Computed values

We ran r2SCAN+rVV10 on a Xe atom (bonded to 2 F) of intact adsorbed XeF2 on amorphous HfO2 surface with OH at an areal density of 6.7 nm⁻² (adsorption density 0.84 nm⁻²) (remark: one small patch, and a learned potential made the glass; at best metastable, as a reacted form is lower) and found that its shortest bond length Xe-F is 1.99 Å, its longest bond length Xe-F is 2.04 Å and its height above the adsorbate-free surface's top heavy atom is -0.2 Å.

When a Xe atom (bonded to 2 F) of intact adsorbed XeF2 on InGaZnO4 (amorphous, bare surface) (adsorption density 0.86 nm⁻²) is calculated with r2SCAN+rVV10 (remark: one small patch, and a learned potential made the glass; at best metastable, as a reacted form is lower), the shortest bond length Xe-F is 2.02 Å, the longest bond length Xe-F is 2.04 Å and the height above the adsorbate-free surface's top heavy atom is 0.1 Å.